r2SCAN predicts that Cu2ScAlCr8S16 (P-4m2) has a net magnetization of 0.0 μB per atom.
r2SCAN gives the (0 1 7) surface of MnNb2B4 (Immm) a surface energy per unit area of 2.9 J/m^2.
a learned potential, on a structure that the potential relaxed and DFT didn't gives TlCo2La (Pmma) a volume after relaxation with a machine-learning interatomic potential instead of DFT of 19.72 Å³/atom, a formation energy from a machine-learning potential on its own relaxed structure without DFT relaxation of -0.185 eV per atom and an energy relative to competing phases from a machine-learning potential, on a geometry optimized with the potential but not with DFT of 94 meV per atom.
r2SCAN gives the (10-12) surface of TiZr2C3 (P-3m1) a surface energy per unit area of 1.7 J/m^2.
r2SCAN gives NaNbO3 (Pna21) a r2SCAN electronic dielectric constant of 5.01.
r2SCAN predicts that the (001) surface of WFe2CoP2 (Pmn21) has a surface energy per unit area of 2.2 J/m^2.
r2SCAN gives CaTi2Te5 (P-1) a volume of 31 Å³/atom.
HSE06 predicts that RuTlO3 (R-3) has a computed band gap Eg of 1.2 eV.
r2SCAN predicts that Ru2Ni2La2PbBaO12 (R3) has a net magnetization of 0.0 μB per atom.
r2SCAN gives thorite (thorium silicate) a bulk modulus B of 177 GPa.
r2SCAN+U predicts that NiFe3O5F (P21) has a bulk modulus B of 193 GPa.
r2SCAN+rVV10 gives AlTe (P63/mmc) a net magnetization of 0.0 μB per atom.